Calculated properties

Calculations on FeTi2O6 in P42/mnm with r²SCAN+U (remark: not an altermagnet) yield a transport spin polarization for the optimal current direction of 0.00 %, a maximal altermagnetic spin-splitting energy of 0.00 eV and a mean altermagnetic band splitting of 0.000 eV.

Calculations on Y4MnFe2AlO12 in P21/c, monoclinic with r²SCAN (remark: not an altermagnet, but too close in energy to one to be ranked) yield a transport spin polarization for the optimal current direction of 0.00 %, a maximal altermagnetic spin-splitting energy of 0.00 eV and a mean altermagnetic band splitting of 0.000 eV.

Calculations on CaMnGeO5 in C2/c, monoclinic with r²SCAN (remark: not an altermagnet) yield a transport spin polarization for the optimal current direction of 0.00 %, a maximal altermagnetic spin-splitting energy of 0.00 eV and a mean altermagnetic band splitting of 0.000 eV.

Calculations on LiMnMoO4F in Cc, monoclinic with r²SCAN (remark: not an altermagnet) yield a transport spin polarization for the optimal current direction of 0.00 %, a maximal altermagnetic spin-splitting energy of 0.00 eV and a mean altermagnetic band splitting of 0.000 eV.

Calculations on Cu2SiO4 in I41/amd, tetragonal with r²SCAN+U (remark: not an altermagnet) yield a transport spin polarization for the optimal current direction of 0.00 %, a maximal altermagnetic spin-splitting energy of 0.00 eV and a mean altermagnetic band splitting of 0.000 eV.

With r²SCAN, we obtain for Mn2CoGeN in P4/mmm, tetragonal (remark: not an altermagnet) a transport spin polarization for the optimal current direction of 0.00 %, a maximal altermagnetic spin-splitting energy of 0.00 eV and a mean altermagnetic band splitting of 0.000 eV.

With r²SCAN+U, we obtain for Sn2MoO6 in Cc, monoclinic (remark: not an altermagnet) a transport spin polarization for the optimal current direction of 0.00 %, a maximal altermagnetic spin-splitting energy of 0.00 eV and a mean altermagnetic band splitting of 0.000 eV.

With r²SCAN+U, we obtain for ErMnO3 in Pnma a transport spin polarization for the optimal current direction of 0.00 %, a maximal altermagnetic spin-splitting energy of 0.00 eV, a mean altermagnetic band splitting of 0.000 eV and a stabilization energy of the best altermagnetic state over the best non-altermagnetic state of -4.2 meV per magnetic atom.